[r²SCAN+D4] Ga₂Te₄Se (#12) (remark: doubtful: the cell and its end members may not have kept one structure): enthalpy of mixing ΔH_mix from the C2/m end members Ga₂Se₅ and Ga₂Te₅ = 61.31 meV per atom